Relaxed structures from a DFT study of these cases:
- MoO2Cl2 adsorbed on a full inhibitor layer of butanethiol (bound by BuSH + OH* → C4H9S* + H2O; 3.8 per nm²) on hydroxylated monoclinic HfO2(-111), with 2.3 terminal OH and 2.3 bridging OH per nm²
- the reaction MoO2Cl2 → MoO2Cl* + Cl* at a full inhibitor layer of butanethiol (bound by BuSH + OH* → C4H9S* + H2O; 3.8 per nm²) on hydroxylated monoclinic HfO2(-111), with 2.3 terminal OH and 2.3 bridging OH per nm²
- the reaction O-H* + MoO2Cl2 → O-MoO2Cl* + HCl at a full inhibitor layer of butanethiol (bound by BuSH + OH* → C4H9S* + H2O; 3.8 per nm²) on hydroxylated monoclinic HfO2(-111), with 2.3 terminal OH and 2.3 bridging OH per nm²
- the reaction [C4H9S]* + MoO2Cl2 → Cl* + [C4H9S]MoO2Cl at a full inhibitor layer of butanethiol (bound by BuSH + OH* → C4H9S* + H2O; 3.8 per nm²) on hydroxylated monoclinic HfO2(-111), with 2.3 terminal OH and 2.3 bridging OH per nm²
- MoO2Cl2 adsorbed on a full inhibitor layer of butanethiol (bound by BuSH + OH* → C4H9S* + H2O; 3.8 per nm²), less one molecule per cell, on hydroxylated monoclinic HfO2(-111), with 2.3 terminal OH and 2.3 bridging OH per nm²
- the reaction [C4H9S]* + MoO2Cl2 → Cl* + [C4H9S]MoO2Cl* at a full inhibitor layer of butanethiol (bound by BuSH + OH* → C4H9S* + H2O; 3.8 per nm²), less one molecule per cell, on hydroxylated monoclinic HfO2(-111), with 2.3 terminal OH and 2.3 bridging OH per nm²
- the reaction O-H* + MoO2Cl2 → O-MoO2Cl* + HCl at a full inhibitor layer of butanethiol (bound by BuSH + OH* → C4H9S* + H2O; 3.8 per nm²), less one molecule per cell, on hydroxylated monoclinic HfO2(-111), with 2.3 terminal OH and 2.3 bridging OH per nm²
- the reaction MoO2Cl2 → MoO2Cl* + Cl* at a full inhibitor layer of butanethiol (bound by BuSH + OH* → C4H9S* + H2O; 3.8 per nm²), less one molecule per cell, on hydroxylated monoclinic HfO2(-111), with 2.3 terminal OH and 2.3 bridging OH per nm²

They can include metastable forms and reference structures, such as a clean host or a free molecule. Learned potentials proposed many of the starting structures, and made any amorphous part.

A slab (C16H44Hf36O74S4), relaxed in r2SCAN+rVV10 with the first 45 atoms held:
174
Lattice="11.8704 0 0 -4.9449 11.0328 0 0 0 30" pbc="T T F"
H 5.751 0.775 6.004
H 0.148 4.439 6
H 6.411 8.122 6.001
O 6.536 0.742 6.556
O 0.933 4.409 6.553
O 7.196 8.091 6.554
H 7.313 2.317 6.789
H 1.708 5.995 6.787
H -3.897 9.674 6.787
O 7.827 3.063 7.194
O 2.221 6.74 7.193
O -3.384 10.418 7.194
O 10.59 0.437 7.717
O 4.985 4.115 7.717
O -0.62 7.793 7.717
O 4.18 0.523 7.891
O -1.425 4.201 7.891
O 4.84 7.878 7.891
O 1.743 1.992 8.309
Hf 9.5 2.307 8.263
O 8.008 5.67 8.308
Hf 3.895 5.984 8.263
O 2.403 9.348 8.307
Hf -1.71 9.662 8.263
Hf 6.26 0.164 8.485
O 8.253 0.694 8.528
Hf 3.756 2.563 8.468
Hf 0.655 3.841 8.484
O 2.648 4.372 8.528
Hf -1.849 6.241 8.467
Hf 6.92 7.519 8.484
O -2.957 8.05 8.527
Hf 4.416 9.918 8.467
Hf 0.508 0.409 8.787
Hf 6.774 4.087 8.787
Hf 1.168 7.764 8.787
O 5.817 2.115 9.188
O 0.213 5.793 9.187
O 6.478 9.47 9.187
O -0.555 2.245 9.378
O 5.71 5.923 9.378
O 0.105 9.6 9.378
O 8.502 3.201 9.729
O 2.897 6.879 9.728
O -2.708 10.556 9.728
O 3.713 2.782 10.435
O -1.899 6.465 10.426
O 4.367 10.142 10.439
O 6.627 0.158 10.82
O 1.017 3.836 10.783
O 7.281 7.523 10.786
O 6.465 3.97 10.944
O 0.862 7.664 10.948
O 0.198 0.3 10.951
Hf 5.498 1.98 11.296
Hf -0.103 5.652 11.276
Hf 6.152 9.333 11.286
O -1.392 4.089 11.538
Hf 5.995 5.965 11.538
O 4.875 7.761 11.548
O 4.223 0.413 11.566
Hf -0.278 2.295 11.577
Hf 0.385 9.653 11.616
O 9.629 1.663 11.722
Hf 8.523 3.499 11.74
O 4.034 5.351 11.715
Hf 2.903 7.172 11.748
O -1.579 9.043 11.726
Hf -2.694 10.876 11.74
Hf 8.367 0.098 12.018
Hf 2.754 3.797 11.986
Hf -2.846 7.473 11.977
O 1.762 1.821 12.325
O 8.03 5.477 12.314
O 2.421 9.143 12.355
O 7.244 1.958 12.549
O 1.622 5.635 12.51
O -3.97 9.325 12.524
O -1.072 6.615 12.829
O 4.531 2.923 12.87
O 5.177 10.224 12.882
O -0.259 2.669 13.586
O 6.035 6.352 13.56
O 0.424 10.013 13.666
O 8.859 3.582 13.878
O 3.226 7.201 13.898
O -2.358 10.953 13.87
O 2.433 3.703 14.076
O -3.209 7.342 14.061
O 3.056 10.993 14.121
Hf 1.454 1.732 14.46
Hf 7.774 5.379 14.454
Hf 2.159 9.033 14.486
Hf 7.647 1.979 14.737
Hf -3.536 9.36 14.703
O 0.244 0.119 14.785
Hf 4.511 3.241 14.821
O 6.506 3.809 14.812
Hf 2.007 5.628 14.802
Hf -1.09 6.875 14.77
Hf 5.193 10.533 14.834
O 0.035 5.065 14.917
O 0.923 7.461 14.953
O 5.688 1.418 15.051
O 9.732 1.477 15.125
Hf 5.025 7.146 15.061
O 6.42 8.74 15.084
Hf -1.327 3.49 15.163
O -1.498 8.845 15.157
Hf -0.701 10.901 15.187
O 4.097 5.256 15.36
O 3.25 1.747 15.531
O 3.97 8.949 15.529
O -2.35 5.409 15.552
O 0.41 2.647 16.107
O 6.673 6.269 16.129
H 0.99 3.3 16.562
H 7.199 6.876 16.661
S 1.217 10.171 16.746
S 8.579 2.69 17.055
S -2.652 10.097 17.067
H 6.149 9.831 17.19
S 2.059 5.194 17.313
H 10.646 0.521 17.395
H 5.674 2.601 17.432
H -0.358 5.46 17.359
H 1.2 1.176 17.527
H 7.173 4.616 17.502
H -0.15 8.329 17.451
C 0.695 8.857 17.899
C 5.899 10.61 17.925
C 7.423 3.704 18.041
H 1.525 8.155 18.013
C 1.44 0.296 18.12
C 0.427 5.366 18.12
H 3.794 10.066 18.053
C 6.168 2.911 18.365
H -0.029 3.288 18.501
H 3.42 2.574 18.653
H 4.872 4.597 18.71
H 0.438 6.302 18.679
C 4.659 10.193 18.707
C -4.753 10.813 18.823
H 2.185 0.587 18.863
H 6.443 1.97 18.856
H 7.939 3.976 18.964
H -0.443 10.279 19.012
C 0.085 4.221 19.063
H -1.964 4.852 19.122
C 5.182 3.685 19.231
H 4.83 9.251 19.234
C 0.286 9.489 19.221
H 7.343 9.878 19.349
H 4.403 10.953 19.45
H -0.076 0.514 19.594
C 3.954 2.85 19.566
H -1.15 7.964 19.687
H 1.155 9.975 19.678
H 0.913 4.062 19.762
C -1.203 4.503 19.831
H 9.898 2.483 19.864
H 4.237 1.93 20.087
H 3.256 3.4 20.198
H 5.684 4.002 20.153
C -0.333 8.491 20.193
H -1.036 5.329 20.531
H 0.407 7.731 20.468
C 10.153 3.277 20.572
H 9.261 3.502 21.161
H -1.63 9.909 21.189
H -0.96 2.886 21.256
C -0.863 9.173 21.447
H -0.065 9.699 21.976
H -1.307 8.456 22.138

A slab (C16ClH43Hf36MoO76S4), relaxed in r2SCAN+rVV10 with the first 45 atoms held:
177
Lattice="11.8704 0 0 -4.9449 11.0328 0 0 0 30" pbc="T T F"
H 5.751 0.775 6.004
H 0.148 4.439 6
H 6.411 8.122 6.001
O 6.536 0.742 6.556
O 0.933 4.409 6.553
O 7.196 8.091 6.554
H 7.313 2.317 6.789
H 1.708 5.995 6.787
H -3.897 9.674 6.787
O 7.827 3.063 7.194
O 2.221 6.74 7.193
O -3.384 10.418 7.194
O 10.59 0.437 7.717
O 4.985 4.115 7.717
O -0.62 7.793 7.717
O 4.18 0.523 7.891
O -1.425 4.201 7.891
O 4.84 7.878 7.891
O 1.743 1.992 8.309
Hf 9.5 2.307 8.263
O 8.008 5.67 8.308
Hf 3.895 5.984 8.263
O 2.403 9.348 8.307
Hf -1.71 9.662 8.263
Hf 6.26 0.164 8.485
O 8.253 0.694 8.528
Hf 3.756 2.563 8.468
Hf 0.655 3.841 8.484
O 2.648 4.372 8.528
Hf -1.849 6.241 8.467
Hf 6.92 7.519 8.484
O -2.957 8.05 8.527
Hf 4.416 9.918 8.467
Hf 0.508 0.409 8.787
Hf 6.774 4.087 8.787
Hf 1.168 7.764 8.787
O 5.817 2.115 9.188
O 0.213 5.793 9.187
O 6.478 9.47 9.187
O -0.555 2.245 9.378
O 5.71 5.923 9.378
O 0.105 9.6 9.378
O 8.502 3.201 9.729
O 2.897 6.879 9.728
O -2.708 10.556 9.728
O 3.716 2.766 10.438
O -1.896 6.462 10.421
O 4.361 10.138 10.435
O 6.628 0.153 10.823
O 1.022 3.848 10.797
O 7.271 7.531 10.784
O 0.195 0.303 10.945
O 6.453 3.961 10.954
O 0.872 7.659 10.952
Hf 5.509 1.968 11.298
Hf -0.116 5.656 11.266
Hf 6.153 9.341 11.28
O -1.396 4.096 11.537
O 4.876 7.764 11.544
O 4.229 0.402 11.568
Hf -0.289 2.295 11.573
Hf 5.996 5.963 11.566
Hf 0.385 9.643 11.628
O 9.618 1.674 11.712
O 4.018 5.337 11.714
Hf 2.933 7.182 11.749
O -1.577 9.039 11.722
Hf -2.689 10.868 11.734
Hf 8.509 3.525 11.755
Hf 8.368 0.107 12.011
Hf 2.772 3.764 11.977
Hf -2.86 7.469 11.967
O 1.765 1.812 12.319
O 8.014 5.503 12.296
O 2.431 9.132 12.37
O 1.616 5.643 12.537
O -3.971 9.333 12.515
O 7.238 1.956 12.566
O -1.064 6.626 12.815
O 4.525 2.868 12.889
O 5.173 10.251 12.862
O -0.262 2.644 13.576
O 5.937 6.301 13.577
O 0.426 9.993 13.681
O 8.847 3.569 13.87
O 3.249 7.174 13.946
O -2.351 10.94 13.869
O -3.203 7.366 14.035
O 2.468 3.707 14.077
O 3.035 11.002 14.107
Hf 1.443 1.717 14.442
Hf 7.696 5.44 14.531
Hf 2.189 9.029 14.501
Hf 1.93 5.658 14.629
Hf 7.65 1.998 14.728
Hf -3.523 9.365 14.702
O 0.247 0.123 14.782
O 6.48 3.769 14.775
Hf -1.123 6.883 14.755
Hf 5.176 10.564 14.811
Hf 4.539 3.145 14.854
O 0.024 5.069 14.877
O 0.917 7.458 14.982
O 6.412 8.797 15.007
O 5.688 1.389 15.09
O 9.681 1.48 15.138
Hf -1.366 3.505 15.144
Hf 5.178 7.232 15.223
O -1.498 8.843 15.174
Hf -0.706 10.865 15.207
O 3.232 1.714 15.546
O -2.322 5.42 15.524
O 3.975 9.029 15.538
O 3.859 5.179 15.647
O 6.729 6.28 15.997
O 0.358 2.585 16.075
H 0.92 3.151 16.63
S 1.199 10.118 16.787
S 8.782 2.887 17.078
S -2.649 10.096 17.066
S 1.803 4.985 17.283
H 6.198 9.694 17.261
H 10.65 0.381 17.383
O 5.197 3.919 17.414
O 4.675 6.901 17.446
H -0.167 8.236 17.384
H 1.141 1.145 17.484
H 7.51 4.909 17.509
Mo 4.148 5.254 17.64
C 0.643 8.771 17.888
H 1.481 8.084 18.035
C 5.932 10.499 17.957
C 1.435 0.3 18.101
C 8.239 4.325 18.068
H 3.86 9.866 18.114
H 9.123 4.96 18.188
H -0.267 5.67 18.171
C 0.611 5.218 18.642
H -0.26 3.245 18.658
H 2.187 0.647 18.816
C 4.707 10.089 18.764
C -4.725 10.786 18.839
H -0.544 10.176 18.966
C 0.144 9.359 19.202
H 6.793 3.311 19.29
C 0.265 3.917 19.347
H 1.039 5.949 19.326
C 7.689 3.926 19.425
H 4.921 9.197 19.359
H 7.415 9.874 19.385
H 4.407 10.891 19.444
H -1.337 7.826 19.458
H -0.07 0.495 19.594
H 1.189 3.411 19.649
H 6.621 5.771 19.733
H 0.983 9.8 19.75
Cl 3.644 5.139 19.869
H 8.413 3.3 19.958
C -0.589 8.343 20.071
H -1.513 4.706 20.269
C 7.357 5.155 20.265
H 8.25 5.785 20.354
H 0.109 7.58 20.431
H 10.359 2.208 20.61
C -0.605 4.174 20.573
H -2.016 9.731 20.916
C -0.976 2.88 21.284
H -0.072 4.84 21.261
C -1.279 9 21.259
H -0.083 2.357 21.635
H 5.945 4.174 21.583
C 6.838 4.8 21.65
H -1.798 8.267 21.879
H -0.56 9.526 21.892
H 10.255 3.069 22.148
H 7.589 4.241 22.214
H 6.58 5.691 22.226

A slab (C16H44Hf36O74S4), relaxed in r2SCAN+rVV10 with the first 45 atoms held:
174
Lattice="11.8704 0 0 -4.9449 11.0328 0 0 0 30" pbc="T T F"
H 5.751 0.775 6.004
H 0.148 4.439 6
H 6.411 8.122 6.001
O 6.536 0.742 6.556
O 0.933 4.409 6.553
O 7.196 8.091 6.554
H 7.313 2.317 6.789
H 1.708 5.995 6.787
H -3.897 9.674 6.787
O 7.827 3.063 7.194
O 2.221 6.74 7.193
O -3.384 10.418 7.194
O 10.59 0.437 7.717
O 4.985 4.115 7.717
O -0.62 7.793 7.717
O 4.18 0.523 7.891
O -1.425 4.201 7.891
O 4.84 7.878 7.891
O 1.743 1.992 8.309
Hf 9.5 2.307 8.263
O 8.008 5.67 8.308
Hf 3.895 5.984 8.263
O 2.403 9.348 8.307
Hf -1.71 9.662 8.263
Hf 6.26 0.164 8.485
O 8.253 0.694 8.528
Hf 3.756 2.563 8.468
Hf 0.655 3.841 8.484
O 2.648 4.372 8.528
Hf -1.849 6.241 8.467
Hf 6.92 7.519 8.484
O -2.957 8.05 8.527
Hf 4.416 9.918 8.467
Hf 0.508 0.409 8.787
Hf 6.774 4.087 8.787
Hf 1.168 7.764 8.787
O 5.817 2.115 9.188
O 0.213 5.793 9.187
O 6.478 9.47 9.187
O -0.555 2.245 9.378
O 5.71 5.923 9.378
O 0.105 9.6 9.378
O 8.502 3.201 9.729
O 2.897 6.879 9.728
O -2.708 10.556 9.728
O 3.713 2.781 10.436
O -1.899 6.464 10.426
O 4.365 10.141 10.439
O 6.626 0.16 10.82
O 1.017 3.836 10.784
O 7.281 7.523 10.784
O 6.466 3.969 10.945
O 0.862 7.664 10.948
O 0.197 0.3 10.951
Hf 5.498 1.979 11.295
Hf -0.104 5.653 11.277
Hf 6.152 9.333 11.286
O -1.392 4.09 11.542
Hf 5.996 5.966 11.536
O 4.874 7.762 11.548
O 4.223 0.413 11.571
Hf -0.279 2.294 11.575
Hf 0.384 9.653 11.618
O 9.624 1.665 11.719
Hf 8.522 3.501 11.742
O 4.034 5.351 11.716
Hf 2.903 7.172 11.747
O -1.578 9.042 11.723
Hf -2.695 10.872 11.742
Hf 8.366 0.099 12.017
Hf 2.753 3.797 11.985
Hf -2.846 7.474 11.978
O 1.763 1.819 12.326
O 8.03 5.479 12.313
O 2.419 9.142 12.356
O 1.623 5.635 12.51
O -3.97 9.322 12.524
O 7.239 1.959 12.56
O -1.07 6.618 12.829
O 4.536 2.923 12.87
O 5.174 10.234 12.875
O -0.265 2.655 13.584
O 6.042 6.358 13.552
O 0.423 10.016 13.669
O 8.85 3.583 13.878
O 3.227 7.198 13.9
O -2.363 10.942 13.873
O 2.433 3.703 14.072
O -3.204 7.34 14.059
O 3.05 10.993 14.119
Hf 1.449 1.725 14.457
Hf 7.776 5.392 14.457
Hf 2.158 9.032 14.488
Hf 7.645 1.981 14.736
Hf -3.54 9.352 14.72
O 0.242 0.115 14.798
Hf 4.508 3.237 14.817
O 6.507 3.81 14.842
Hf 2.005 5.624 14.804
Hf -1.089 6.873 14.772
Hf 5.19 10.528 14.829
O 0.039 5.06 14.912
Hf 5.026 7.152 15.049
O 0.926 7.456 14.958
O 6.406 8.739 15.027
O 5.69 1.424 15.084
O 9.717 1.472 15.137
Hf -1.326 3.489 15.161
O -1.497 8.839 15.166
Hf -0.707 10.897 15.195
O 4.096 5.253 15.372
O 3.246 1.746 15.52
O -2.341 5.399 15.546
O 3.965 8.954 15.534
O 0.407 2.645 16.101
O 6.674 6.306 16.109
H 0.995 3.294 16.554
H 6.544 5.675 16.825
S 1.212 10.146 16.75
S 8.62 2.735 17.056
S -2.626 10.119 17.068
H 6.181 9.774 17.233
H 10.706 0.483 17.317
S 2.054 5.144 17.318
H -0.372 5.161 17.357
H -0.173 8.314 17.446
H 1.219 1.202 17.487
H 6.673 4.052 17.488
H 1.52 8.074 17.931
C 0.706 8.802 17.877
C 5.937 10.605 17.91
C 7.619 3.916 18.026
C 1.468 0.337 18.097
H 8.157 4.867 18.061
C 0.408 5.223 18.123
H 3.828 10.079 18.053
H 0.314 6.204 18.591
H 0.292 3.146 18.701
C 4.682 10.269 18.706
H 2.213 0.652 18.833
H 6.73 1.406 18.823
C -4.724 10.859 18.809
H 5.402 2.548 18.899
H -0.376 10.182 19.095
C 0.204 4.133 19.171
C 0.374 9.395 19.236
H 4.84 9.381 19.325
H 9.36 0.066 19.366
C 6.319 2.231 19.414
C 7.303 3.395 19.422
H 7.38 9.946 19.369
H -0.067 0.582 19.55
H -0.83 4.205 19.533
H 1.265 9.88 19.649
H -1.024 7.856 19.777
H 8.233 3.096 19.92
H 2.19 4.2 19.98
H 6.882 4.22 20.01
C -0.161 8.364 20.223
C 1.162 4.222 20.352
H 0.6 7.596 20.398
H 5.237 0.949 20.796
C 5.975 1.752 20.817
H 1.032 5.192 20.845
H 1.135 2.125 20.891
H 6.864 1.373 21.33
H 5.567 2.565 21.422
C 0.949 3.097 21.355
H -1.352 9.742 21.395
C -0.567 8.997 21.547
H -0.077 3.09 21.732
H 0.28 9.502 22.016
H 1.619 3.188 22.211
H -0.944 8.253 22.25

A slab (C16Cl2H44Hf36MoO76S4), relaxed in r2SCAN+rVV10 with the first 45 atoms held:
179
Lattice="11.8704 0 0 -4.9449 11.0328 0 0 0 30" pbc="T T F"
H 5.751 0.775 6.004
H 0.148 4.439 6
H 6.411 8.122 6.001
O 6.536 0.742 6.556
O 0.933 4.409 6.553
O 7.196 8.091 6.554
H 7.313 2.317 6.789
H 1.708 5.995 6.787
H -3.897 9.674 6.787
O 7.827 3.063 7.194
O 2.221 6.74 7.193
O -3.384 10.418 7.194
O 10.59 0.437 7.717
O 4.985 4.115 7.717
O -0.62 7.793 7.717
O 4.18 0.523 7.891
O -1.425 4.201 7.891
O 4.84 7.878 7.891
O 1.743 1.992 8.309
Hf 9.5 2.307 8.263
O 8.008 5.67 8.308
Hf 3.895 5.984 8.263
O 2.403 9.348 8.307
Hf -1.71 9.662 8.263
Hf 6.26 0.164 8.485
O 8.253 0.694 8.528
Hf 3.756 2.563 8.468
Hf 0.655 3.841 8.484
O 2.648 4.372 8.528
Hf -1.849 6.241 8.467
Hf 6.92 7.519 8.484
O -2.957 8.05 8.527
Hf 4.416 9.918 8.467
Hf 0.508 0.409 8.787
Hf 6.774 4.087 8.787
Hf 1.168 7.764 8.787
O 5.817 2.115 9.188
O 0.213 5.793 9.187
O 6.478 9.47 9.187
O -0.555 2.245 9.378
O 5.71 5.923 9.378
O 0.105 9.6 9.378
O 8.502 3.201 9.729
O 2.897 6.879 9.728
O -2.708 10.556 9.728
O 3.71 2.778 10.435
O -1.895 6.463 10.419
O 4.362 10.13 10.435
O 6.626 0.153 10.821
O 1.028 3.846 10.797
O 7.266 7.521 10.789
O 0.199 0.305 10.948
O 6.458 3.972 10.949
O 0.866 7.658 10.954
Hf 5.494 1.983 11.305
Hf -0.103 5.651 11.268
Hf 6.153 9.337 11.282
O -1.391 4.09 11.518
O 4.221 0.406 11.556
Hf -0.277 2.302 11.575
Hf 5.983 5.968 11.587
O 4.876 7.762 11.571
Hf 0.387 9.652 11.616
O 9.632 1.67 11.707
Hf 8.52 3.508 11.731
O 4.021 5.35 11.715
O -1.575 9.036 11.727
Hf -2.692 10.871 11.737
Hf 2.918 7.173 11.752
Hf 8.37 0.108 12.002
Hf 2.778 3.775 12.001
Hf -2.854 7.476 11.955
O 1.767 1.818 12.327
O 8.014 5.492 12.295
O 2.432 9.133 12.361
O 7.255 1.962 12.542
O 1.622 5.642 12.545
O -3.976 9.324 12.512
O -1.101 6.574 12.812
O 4.527 2.899 12.871
O 5.178 10.247 12.862
O -0.246 2.683 13.586
O 5.961 6.288 13.641
O 0.429 10.038 13.659
O 8.881 3.583 13.851
O -2.37 10.925 13.859
O 3.282 7.178 13.954
O -3.212 7.352 14.028
O 2.472 3.725 14.102
O 3.044 11.009 14.09
Hf 1.451 1.718 14.445
Hf 7.77 5.374 14.427
Hf 2.166 9.051 14.474
Hf 7.647 1.993 14.708
O 6.514 3.781 14.716
Hf 1.949 5.673 14.707
Hf -1.121 6.89 14.74
O 0.878 7.498 14.744
Hf -3.544 9.35 14.703
O 0.244 0.111 14.771
Hf 5.182 10.562 14.81
Hf 4.548 3.171 14.889
O 5.686 1.407 15.007
O 0.049 5.09 14.985
O 9.702 1.486 15.112
O 6.39 8.758 15.053
Hf -1.338 3.505 15.165
Hf 5.052 7.233 15.228
O -1.504 8.84 15.155
Hf -0.709 10.88 15.179
O 3.236 1.692 15.505
O -2.338 5.407 15.52
O 3.957 9.026 15.511
O 3.833 5.233 15.687
O 6.787 6.249 16.023
O 0.39 2.603 16.077
S 1.232 10.236 16.745
H 0.937 2.944 16.802
S 8.726 2.825 17.032
H 6.98 6.218 16.961
O 4.924 3.551 17.061
S -2.663 10.065 17.061
H 10.71 0.476 17.325
H 6.043 9.737 17.318
H -0.051 4.631 17.42
S 1.77 6.21 17.409
H 1.158 1.116 17.463
Mo 3.649 4.583 17.702
O 2.388 3.453 17.779
H 6.961 4.275 17.75
Cl 4.752 7.045 17.821
H 8.562 5.046 17.902
H -0.534 6.24 17.944
H -0.182 8.659 17.899
C 5.881 10.614 17.958
C 1.428 0.275 18.09
C 7.991 4.131 18.079
C 0.231 5.462 18.065
C 0.638 9.312 18.208
H 3.744 10.254 18.154
H 1.46 8.702 18.582
H 4.43 0.003 18.756
H 2.182 0.623 18.799
C 4.618 10.422 18.787
C -4.751 10.815 18.831
C 0.162 10.325 19.243
H 7.531 1.672 19.263
H 9.374 0.278 19.394
H 7.34 9.89 19.376
C 0.305 5.021 19.518
H 4.718 9.564 19.455
H -0.049 0.539 19.589
H 6.144 2.692 19.57
C 8.02 3.74 19.55
H 1.071 4.25 19.629
H 1.02 10.909 19.594
H -0.653 4.536 19.749
C 7.181 2.51 19.872
H 9.057 3.561 19.86
Cl 4.092 4.727 19.938
H -1.366 9.048 20.035
H 7.658 4.593 20.138
H 1.479 6.666 20.247
H -0.255 6.883 20.411
C -0.555 9.678 20.42
C 0.549 6.148 20.507
H 3.11 0.334 20.892
H 0.134 9.013 20.95
C 7.244 2.149 21.349
C -1.125 10.704 21.392
H 6.679 1.241 21.567
H 8.276 1.979 21.666
H 4.609 0.297 21.814
C 0.626 5.643 21.941
H 6.835 2.951 21.969
H 1.449 4.933 22.057
H -0.297 5.132 22.227
H -1.646 10.221 22.22
H 0.789 6.459 22.645

A slab (C16H44Hf36O74S4), relaxed in r2SCAN+rVV10 with the first 45 atoms held:
174
Lattice="11.8704 0 0 -4.9449 11.0328 0 0 0 30" pbc="T T F"
H 5.751 0.775 6.004
H 0.148 4.439 6
H 6.411 8.122 6.001
O 6.536 0.742 6.556
O 0.933 4.409 6.553
O 7.196 8.091 6.554
H 7.313 2.317 6.789
H 1.708 5.995 6.787
H -3.897 9.674 6.787
O 7.827 3.063 7.194
O 2.221 6.74 7.193
O -3.384 10.418 7.194
O 10.59 0.437 7.717
O 4.985 4.115 7.717
O -0.62 7.793 7.717
O 4.18 0.523 7.891
O -1.425 4.201 7.891
O 4.84 7.878 7.891
O 1.743 1.992 8.309
Hf 9.5 2.307 8.263
O 8.008 5.67 8.308
Hf 3.895 5.984 8.263
O 2.403 9.348 8.307
Hf -1.71 9.662 8.263
Hf 6.26 0.164 8.485
O 8.253 0.694 8.528
Hf 3.756 2.563 8.468
Hf 0.655 3.841 8.484
O 2.648 4.372 8.528
Hf -1.849 6.241 8.467
Hf 6.92 7.519 8.484
O -2.957 8.05 8.527
Hf 4.416 9.918 8.467
Hf 0.508 0.409 8.787
Hf 6.774 4.087 8.787
Hf 1.168 7.764 8.787
O 5.817 2.115 9.188
O 0.213 5.793 9.187
O 6.478 9.47 9.187
O -0.555 2.245 9.378
O 5.71 5.923 9.378
O 0.105 9.6 9.378
O 8.502 3.201 9.729
O 2.897 6.879 9.728
O -2.708 10.556 9.728
O 3.716 2.778 10.431
O -1.908 6.46 10.429
O 4.369 10.133 10.438
O 6.626 0.164 10.818
O 1.007 3.837 10.791
O 7.285 7.522 10.794
O 6.467 3.971 10.944
O 0.861 7.669 10.95
O 0.199 0.293 10.951
Hf 5.5 1.979 11.296
Hf -0.125 5.663 11.298
Hf 6.16 9.33 11.286
Hf 5.998 5.966 11.546
O 4.221 0.415 11.561
Hf -0.279 2.287 11.571
O -1.393 4.084 11.565
O 4.884 7.761 11.551
Hf 0.383 9.656 11.625
O 9.618 1.667 11.696
Hf 8.517 3.503 11.739
O 4.037 5.351 11.698
Hf 2.911 7.185 11.737
O -1.578 9.047 11.732
Hf -2.69 10.868 11.737
Hf 8.369 0.107 12.005
Hf 2.758 3.794 11.961
Hf -2.836 7.466 12.004
O 1.776 1.815 12.311
O 8.019 5.479 12.333
O 2.427 9.156 12.342
O 1.647 5.641 12.484
O -3.966 9.319 12.543
O 7.237 1.965 12.56
O -1.106 6.62 12.837
O 4.528 2.931 12.864
O 5.183 10.229 12.879
O -0.285 2.538 13.583
O 6.002 6.308 13.585
O 0.434 10.079 13.672
O 8.829 3.57 13.878
O 3.27 7.194 13.871
O -2.361 10.958 13.88
O 2.422 3.697 14.054
O -3.221 7.329 14.101
O 3.053 11.002 14.092
Hf 1.451 1.711 14.437
Hf 7.771 5.379 14.477
Hf 2.174 9.063 14.453
O -0.006 4.968 14.612
O 0.912 7.494 14.577
Hf 7.625 1.982 14.743
Hf 1.942 5.645 14.675
Hf -3.538 9.345 14.717
O 0.249 0.096 14.826
Hf 4.487 3.254 14.811
O 6.479 3.824 14.839
Hf -1.066 6.863 14.835
Hf 5.193 10.524 14.829
O 5.654 1.458 15.038
O 9.692 1.452 15.134
Hf -1.342 3.485 15.118
Hf 4.999 7.128 15.08
O 6.41 8.717 15.097
O -1.487 8.849 15.151
Hf -0.709 10.905 15.202
O 3.937 5.263 15.467
O 3.962 8.944 15.532
O 3.231 1.764 15.55
O -2.333 5.378 15.567
O 0.397 2.648 16.085
O 6.639 6.235 16.149
H 7.142 6.847 16.695
S 1.307 10.323 16.734
H 0.876 3.148 16.752
S 8.689 2.78 17.038
S 0.848 6.355 16.997
S -2.626 10.089 17.073
H 6.177 9.795 17.25
H 10.706 0.498 17.353
H 1.193 1.155 17.433
H 8.284 5.032 17.71
H -0.506 4.522 17.84
H 6.828 4.059 17.889
C 5.943 10.618 17.939
C 1.469 0.324 18.077
C 7.906 4.073 18.062
H 0.254 8.699 18.141
H 3.83 10.153 18.088
C 0.313 5.132 18.246
H 2.002 8.647 18.28
C 1.142 9.314 18.252
H 1.15 4.467 18.489
H -1.228 7.427 18.499
C 4.695 10.28 18.74
H 2.221 0.679 18.786
C -4.708 10.866 18.823
H 4.672 0.692 18.884
H -2.227 6.066 18.934
C -1.412 6.7 19.294
H 4.829 9.36 19.316
H 9.41 0.051 19.444
H 7.399 9.958 19.391
H -1.076 10.266 19.421
H 7.736 1.778 19.451
C 8.236 3.856 19.533
C -0.173 5.839 19.509
C 1.055 10.157 19.514
H -0.032 0.599 19.562
H 9.323 3.766 19.642
H 1.916 10.827 19.589
C -0.243 10.939 19.648
H 0.641 6.458 19.904
C 7.565 2.625 20.124
H 6.481 2.786 20.142
H 7.939 4.746 20.102
H -0.39 5.08 20.271
H -2.713 8.063 20.372
H 1.134 9.457 20.358
C -1.843 7.43 20.557
H -1.041 8.073 20.928
C 4.51 0.508 21.033
H 3.579 1.075 21.099
H 5.328 1.182 21.292
H -2.099 6.728 21.355
H 9.147 2.076 21.494
C 8.076 2.292 21.518
H -0.47 10.758 21.795
H 7.573 1.419 21.938
H 7.925 3.128 22.206
